Computed values

Calculations on wurtzite aluminium nitride (P63mc) (shear strain of +1.5% between the [0001] and [1-100] directions) with MEAM (force field) yield an energy relative to the unstrained cell of 0.506 meV/atom and a shear stress of 1.034 GPa.
Calculations on HfAuCu4 (F-43m) (+2% biaxial strain in the (001) plane) with PET-OMat-S (machine-learned potential) yield an energy relative to the unstrained cell of 7.796 meV/atom and a mean in-plane stress, positive in tension of 4.300 GPa.
With r2SCAN+D3(BJ), we obtain for CdI2-type stannic selenide (uniaxial strain ε = -1% along [0001]) an energy relative to the unstrained cell of 0.254 meV/atom and a uniaxial stress, positive in tension of -0.272 GPa.
With DFT (PBEsol), we obtain for Mg4Se3Te (Pm-3m) (ε_biax = +1% in the (111) plane) an energy relative to the unstrained cell of 1.594 meV/atom and a mean in-plane stress, positive in tension of 1.201 GPa.
Calculations on AlBO4Zn (I-4) (ε_biax = +1.6% in the (001) plane) with r2SCAN+D4 yield an energy relative to the unstrained cell of 3.170 meV/atom and a mean in-plane stress, positive in tension of 3.185 GPa.
With r2SCAN50, we obtain for SC16 GaAs (Pa-3) (+2% uniaxial strain along [001]) an energy relative to the unstrained cell of 4.049 meV/atom and a uniaxial stress, positive in tension of 3.054 GPa.
Calculations on CF2Sc2 (R-3m) (ε_biax = +1.5% in the (0001) plane) with rVV10 yield an energy relative to the unstrained cell of 5.302 meV/atom and a mean in-plane stress, positive in tension of 4.184 GPa.
With DFT (PBEsol), we obtain for Ag2CdGeSe3Te (Cm) (+1.6% biaxial strain in the (010) plane) an energy relative to the unstrained cell of 3.245 meV/atom and a mean in-plane stress, positive in tension of 1.209 GPa.
With DFT (PBEsol), we obtain for rhombohedral barium metatitanate (+3% biaxial strain parallel to (10-10), zero out-of-plane strain) an energy relative to the unstrained cell of 17.78 meV/atom and a mean in-plane stress, positive in tension of 7.119 GPa.
Calculations on Cd5SSeTe3 (R3m) (under uniaxial strain of +1.6% in the [0001] direction, other dimensions fixed) with r2SCAN meta-GGA yield an energy relative to the unstrained cell of 1.903 meV/atom and a uniaxial stress, positive in tension of 1.181 GPa.
With DFT (PBEsol), we obtain for Hg2S3Se3Zn4 (P3m1) (uniaxial strain ε = +1% along [0001]) an energy relative to the unstrained cell of 0.656 meV/atom and a uniaxial stress, positive in tension of 0.931 GPa.
With DFT-LDA, we obtain for LiRhS2 (P-3m1) (shear strain of +3% between the [0001] and [1-100] directions) an energy relative to the unstrained cell of 1.535 meV/atom and a shear stress of 1.091 GPa.
With PET-OMAD-S+D3(BJ) (machine-learned potential), we obtain for tialite (dialuminium titanium pentaoxide) (under uniaxial strain of +2% in the [001] direction, other dimensions fixed) an energy relative to the unstrained cell of 3.751 meV/atom and a uniaxial stress, positive in tension of 5.769 GPa.
With DFT (PBEsol), we obtain for CdSb2Sr2 (Cmc21) (uniaxial strain ε = -0.5% along [001]) an energy relative to the unstrained cell of 0.056 meV/atom and a uniaxial stress, positive in tension of -0.110 GPa.
With TM, we obtain for K2HfH6 (P-62m) (+1.5% biaxial strain in the (0001) plane, other dimensions held) an energy relative to the unstrained cell of 1.368 meV/atom and a mean in-plane stress, positive in tension of 1.344 GPa.
With DFT-LDA, we obtain for CsRbGeCl4 (I4mm) (+2% uniaxial strain along [110], other dimensions held) an energy relative to the unstrained cell of 1.519 meV/atom and a uniaxial stress, positive in tension of 0.779 GPa.
Calculations on wurtzite GaN (P63mc) (+4.5% shear strain between [1-100] and [11-20]) with Stillinger-Weber (force field) yield an energy relative to the unstrained cell of 7.725 meV/atom and a shear stress of 4.798 GPa.
Calculations on MgCd3S2Se2 (R3m) (-1% biaxial strain in the (0001) plane) with PET-OMat-S (machine-learned potential) yield an energy relative to the unstrained cell of 1.616 meV/atom and a mean in-plane stress, positive in tension of -1.214 GPa.
Calculations on carborundum (SiC) (P-6m2) (uniaxial strain ε = -1% along [0001]) with GFN1-xTB (tight binding) yield an energy relative to the unstrained cell of 0.099 meV/atom and a uniaxial stress, positive in tension of -0.198 GPa.
Calculations on hexagonal cadmium(II) telluride (uniaxial strain ε = -0.5% along [0001]) with DFT-LDA yield an energy relative to the unstrained cell of 0.295 meV/atom and a uniaxial stress, positive in tension of -0.299 GPa.
Calculations on KBa2BiO5 (Immm) (-3% biaxial strain in the (010) plane) with r2SCAN meta-GGA yield an energy relative to the unstrained cell of 18.98 meV/atom and a mean in-plane stress, positive in tension of -5.537 GPa.
With r2SCAN meta-GGA, we obtain for dilithium oxide (Li2O) (P42/mnm) (-3.6% biaxial strain parallel to (110), zero out-of-plane strain) an energy relative to the unstrained cell of 17.76 meV/atom and a mean in-plane stress, positive in tension of -9.225 GPa.
Calculations on rock-salt stannous selenide (uniaxial strain ε = -3% along [111]) with HSE06 hybrid DFT yield an energy relative to the unstrained cell of 3.738 meV/atom and a uniaxial stress, positive in tension of -1.461 GPa.
Calculations on chalcopyrite AgSe2Tl (ε_biax = -0.75% in the (100) plane) with DFT (PBEsol) yield an energy relative to the unstrained cell of 0.352 meV/atom and a mean in-plane stress, positive in tension of -0.266 GPa.
Calculations on Br5CdClRbY (P1) (under uniaxial strain of +2% in the [001] direction, other dimensions fixed) with r2SCAN meta-GGA yield an energy relative to the unstrained cell of 0.493 meV/atom and a uniaxial stress, positive in tension of 0.213 GPa.
With DFT (PBEsol), we obtain for MgSeTeZn (R3m) (ε_biax = +1.6% in the (0001) plane) an energy relative to the unstrained cell of 3.581 meV/atom and a mean in-plane stress, positive in tension of 1.466 GPa.
Calculations on Mg4S3Se2Zn (R3m) (ε_biax = -0.5% in the (0001) plane) with optPBE-vdW yield an energy relative to the unstrained cell of 0.448 meV/atom and a mean in-plane stress, positive in tension of -0.526 GPa.
Calculations on Al2AsSb (P-4m2) (ε_biax = -2.4% in the (001) plane) with rSCAN yield an energy relative to the unstrained cell of 10.19 meV/atom and a mean in-plane stress, positive in tension of -2.661 GPa.
Calculations on BCuTi (Cmcm) (ε_biax = -2.25% in the (001) plane) with MACE-MPA-0 (machine-learned potential) yield an energy relative to the unstrained cell of 11.43 meV/atom and a mean in-plane stress, positive in tension of -7.832 GPa.
With MACE-MPA-0 (machine-learned potential), we obtain for B3 beryllium monosulfide (ε_biax = -2% in the (111) plane) an energy relative to the unstrained cell of 9.654 meV/atom and a mean in-plane stress, positive in tension of -5.649 GPa.
Calculations on titanite-type CaGe2O5 (C2/c) (+2% biaxial strain parallel to (001), zero out-of-plane strain) with r2SCAN meta-GGA yield an energy relative to the unstrained cell of 9.280 meV/atom and a mean in-plane stress, positive in tension of 6.236 GPa.
Calculations on Cs2MoO2S2 (C2/c) (ε_biax = -3.6% in the (001) plane) with r2SCAN meta-GGA yield an energy relative to the unstrained cell of 8.395 meV/atom and a mean in-plane stress, positive in tension of -1.345 GPa.